r²SCAN gives In2BNP2 in Cm (-0.75% [001] uniaxial strain) an energy difference ΔE with respect to the unstrained lattice of 0.357 meV/atom and a uniaxial stress (tension positive) of -0.919 GPa.
PET-MAD-S 1.6+D3(BJ) (machine-learned potential) gives K2S2O5 in P21/m (-2.25% (001) biaxial strain) an energy difference ΔE with respect to the unstrained lattice of 3.656 meV/atom and a ⟨σ_∥⟩ (tension positive) of -1.494 GPa.
PET-OMAD-S (machine-learned potential) gives Ga2AlN3 in I-4m2 (-0.8% [110] uniaxial strain) an energy difference ΔE with respect to the unstrained lattice of 0.348 meV/atom and a uniaxial stress (tension positive) of -1.286 GPa.
PBEsol gives CsAlSeS in Ama2 (+1% uniaxial strain along [001]) an energy difference ΔE with respect to the unstrained lattice of 0.119 meV/atom and a uniaxial stress (tension positive) of 0.109 GPa.
r²SCAN gives ScGaAl2N4 in P3m1 (+0.5% uniaxial strain along [0001]) an energy difference ΔE with respect to the unstrained lattice of 0.241 meV/atom and a uniaxial stress (tension positive) of 1.339 GPa.
PET-MAD-S 1.6 (machine-learned potential) gives TeO2 in Fdd2 (+1% (001) biaxial strain) an energy difference ΔE with respect to the unstrained lattice of 1.168 meV/atom and a ⟨σ_∥⟩ (tension positive) of 1.129 GPa.
r²SCAN+rVV10 predicts that Cu2CdSnTe4 in I-42m (+2.25% uniaxial strain along [100], other dimensions held) has an energy difference ΔE with respect to the unstrained lattice of 3.129 meV/atom and a uniaxial stress (tension positive) of 1.481 GPa.
OFR2 gives Mg3CdTe4 in P-43m (-1.5% uniaxial strain along [111], other dimensions held) an energy difference ΔE with respect to the unstrained lattice of 1.696 meV/atom and a uniaxial stress (tension positive) of -0.979 GPa.
LDA predicts that Sb2Se2Te in R-3m (-1% uniaxial strain along [0001]) has an energy difference ΔE with respect to the unstrained lattice of 0.404 meV/atom and a uniaxial stress (tension positive) of -0.453 GPa.
OFR2 predicts that beta-cristobalite SiO2 in I-42d (+3% (100) biaxial strain) has an energy difference ΔE with respect to the unstrained lattice of 7.668 meV/atom and a ⟨σ_∥⟩ (tension positive) of 3.017 GPa.
PET-OMat-S (machine-learned potential) predicts that Y2TeSe in R3m (+0.75% [11-20] uniaxial strain) has an energy difference ΔE with respect to the unstrained lattice of 0.298 meV/atom and a uniaxial stress (tension positive) of 0.492 GPa.
PET-OMAD-S (machine-learned potential) predicts that AlB3N4 in P-43m (+1.5% uniaxial strain along [111]) has an energy difference ΔE with respect to the unstrained lattice of 2.945 meV/atom and a uniaxial stress (tension positive) of 9.029 GPa.
MACE-MPA-0 (machine-learned potential) gives Mg2HfZr7Zn2 in I4mm (+3% [001] uniaxial strain) an energy difference ΔE with respect to the unstrained lattice of 1.797 meV/atom and a uniaxial stress (tension positive) of 0.963 GPa.
PBEsol gives zinc-blende MgSe in F-43m (+1.5% biaxial strain in the (111) plane) an energy difference ΔE with respect to the unstrained lattice of 2.934 meV/atom and a ⟨σ_∥⟩ (tension positive) of 1.211 GPa.
PET-OMAD-S (machine-learned potential) predicts that Ga2AlNP2 in I-4m2 (under biaxial strain of -3.6% in the (001) plane, other dimensions fixed) has an energy difference ΔE with respect to the unstrained lattice of 33.61 meV/atom and a ⟨σ_∥⟩ (tension positive) of -9.568 GPa.
PET-OMat-S+D3(BJ) (machine-learned potential) gives CsBrF6 in R-3m (under biaxial strain of +2.25% in the (11-20) plane, other dimensions fixed) an energy difference ΔE with respect to the unstrained lattice of 1.533 meV/atom and a ⟨σ_∥⟩ (tension positive) of 0.500 GPa.